{"formula": "potassium silver iodide (K2AgI3)", "sg": "Pnma", "xc": "r2SCAN+rVV10", "K/μ": 2.25, "longitudinal elastic wave velocity (vl) [km/s]": 2.49, "shear-wave speed cs [km/s]": 1.31, "Debye velocity [km/s]": 1.47, "TD [K]": 130, "minimum phonon thermal conductivity [W/(m K)]": 0.25}
{"formula": "Pd2AuBi", "sg": "Fm-3m", "xc": "r²SCAN", "calculated Eg^SOC [eV]": 0.00}
{"formula": "L12 Pt3In", "sg": "Pm-3m", "xc": "r²SCAN", "mean Bader charge on platinum atoms [e]": -0.38, "mean Bader charge on indium atoms [e]": 1.15}
{"formula": "calcium silver zinc germanide (Ca2AgZn4Ge3)", "sg": "P-4m2", "xc": "r²SCAN", "mean imaginary dielectric constant ε₂ due to interband transitions at wavelengths of 800 to 2500 nm": 16}
{"formula": "SrCaAg4In2 intermetallic", "sg": "R-3m", "xc": "r²SCAN", "Ag 4d orbital occupancy per atom": 9.8, "EF-referenced center of mass of the occupied Ag 4d partial DOS [eV]": -5.11, "In 5s orbital occupancy per atom": 1.5, "EF-referenced center of mass of the occupied In 5s partial DOS [eV]": -5.72, "In 5p orbital occupancy per atom": 3.0, "EF-referenced center of mass of the occupied In 5p partial DOS [eV]": -2.12}
{"formula": "AgCd2GaSe2S2", "sg": "Cm", "xc": "r2SCAN+rVV10", "effective electron mass in the b direction [m_0]": 0.11, "electron effective mass at 5° from the c axis [m_0]": 0.17, "effective mass of conduction electrons along a direction inclined 5° to the reciprocal lattice vector a* [m_0]": 0.24}
{"formula": "beta-PbO2", "sg": "P42/mnm", "xc": "r²SCAN", "EFG tensor eigenvalue Vzz for Pb [×10²¹ V/m²]": 12.4, "quadrupole asymmetry parameter for lead": 0.72, "EFG tensor eigenvalue Vzz for O [×10²¹ V/m²]": -12.8, "quadrupole asymmetry parameter for oxygen": 0.17, "abs(CQ) for O [MHz]": 7.91, "maximum oxygen nuclear quadrupole resonance (NQR) frequency [MHz]": 2.36}
{"formula": "ZrNi4Ru intermetallic", "sg": "F-43m", "xc": "r²SCAN", "ε2 at 0.5 eV excluding the intraband (Drude) term": 83, "ε2 at 0.75 eV excluding the intraband (Drude) term": 101, "ε2 at 1 eV excluding the intraband (Drude) term": 72, "ε2 at 1.25 eV excluding the intraband (Drude) term": 44, "ε2 at 1.5 eV excluding the intraband (Drude) term": 37, "ε2 at 2 eV excluding the intraband (Drude) term": 24}
{"formula": "KNbB2O6", "sg": "Pmn21", "xc": "r²SCAN", "conduction-band effective mass [m_0]": 1.50}
{"formula": "Rb2Ga2As2O", "sg": "C2/m", "xc": "r2SCAN+rVV10 shifted to the HSE06 gap", "index of refraction at 589 nm along a principal axis tilted 14° from a": 2.45, "RI at 589 nm (17° from the c axis)": 3.01, "refractive index nb at 589 nm": 3.37}
{"formula": "Y8Au3Te4Se", "sg": "R-3m", "xc": "r2SCAN+rVV10", "DOS at EF [per eV per atom]": 0.68}
{"formula": "MgAs2", "sg": "I4122", "xc": "r²SCAN", "rigidity modulus [GPa]": 20.4, "elastic modulus [GPa]": 52.8, "Poisson's coefficient ν": 0.29, "density [g/cm3]": 3.98, "bulk modulus −V(∂P/∂V) [GPa]": 42.0, "universal anisotropy factor AU": 2.1}
{"formula": "Pd6CuAg2", "sg": "C2/m", "xc": "r²SCAN", "(ρλ)_max (worst transport axis) [×10⁻¹⁶ Ω m²]": 16.7}
{"formula": "sodium lithium cadmium chloride (Na3Li3CdCl8)", "sg": "R-3m", "xc": "r²SCAN", "conduction-band effective mass [m_0]": 0.53}
{"formula": "cesium thallium iodide (Cs2TlI3)", "sg": "Immm", "xc": "r2SCAN+rVV10", "electron density-of-states effective mass [m_0]": 2.5, "electron effective density of states (Nc) at room temperature [cm⁻³]": 9.9e+19, "energy separation to the next conduction band [eV]": 0.04, "effective mass of a hole (m*h) [m_0]": 1.7, "mdh* [m_0]": 6.3, "effective valence band density of states (300 K) [cm⁻³]": 4e+20}
{"formula": "NiPSe3", "sg": "C2/m", "xc": "r2SCAN+rVV10", "effective mass of conduction electrons along a direction inclined 12° to the reciprocal lattice vector a* [m_0]": 1.3, "effective electron mass in the b direction [m_0]": 1.5, "electron effective mass at 12° from the c axis [m_0]": 5.0}